[r²SCAN+D3(BJ)-ATM+SOC] BiCuSr (space group P63/mmc): formation enthalpy = -0.6 eV/atom
[PBEsol] Sc3VO6 (space group R-3): formation enthalpy = -3.3 eV/atom
[HSE06] Zn2Ca3Sr4 (space group C2/m) (remark: doubtful: it includes the strain energy of another functional's geometry): formation enthalpy = 0.0 eV/atom
[LDA] Ca4CdHg3Ge4 (space group I-42m) (remark: doubtful: it includes the strain energy of another functional's geometry): formation enthalpy = -0.5 eV/atom
[r²SCAN] calcium peroxide (space group Pa-3): formation enthalpy = -2.1 eV/atom [experimental value: CaO2 (CaC2 type, I4/mmm): formation enthalpy -157.5 kcal/mol (298 K)]
[r²SCAN] cobalt(II) fluorosulfate (space group P-3), 2D form, 1L (remark: doubtful: it includes the strain energy of another functional's geometry): formation enthalpy = -1.6 eV/atom
[HSE06] PdNiNb4S8 (space group P-1) (remark: doubtful: it includes the strain energy of another functional's geometry): formation enthalpy = -1.0 eV/atom
[HSE06] Sc5SiS5 (space group C2/m) (remark: doubtful: it includes the strain energy of another functional's geometry): formation enthalpy = -1.9 eV/atom